Simulation summary

Compound  Space group  Case  Theory  Result
orthorhombic barium scandium gold telluride (BaScAuTe3)  Cmcm, no. 63  -2.4% biaxial strain in the (001) plane, other dimensions held  r2SCAN  E(ε) − E(0) 12.71 meV/atom; average in-plane stress (tensile positive) -2.949 GPa
orthorhombic Fe-Co-Pt-Ni compound FeCoPtNi  Pmmm, no. 47  +1.5% uniaxial strain along [010], other dimensions held  PET-OMat-S (machine-learned potential)  E(ε) − E(0) 2.241 meV/atom; stress along the uniaxial loading direction (positive for tension) 3.802 GPa
cubic Cs2NaCoC6N6  Fm-3m, no. 225  +1.2% biaxial strain in the (001) plane  PBEsol  E(ε) − E(0) 0.805 meV/atom; average in-plane stress (tensile positive) 0.656 GPa
tetragonal Zr4NO  I41md, no. 109  -1% uniaxial strain along [001]  PBEsol  E(ε) − E(0) 1.562 meV/atom; stress along the uniaxial loading direction (positive for tension) -3.096 GPa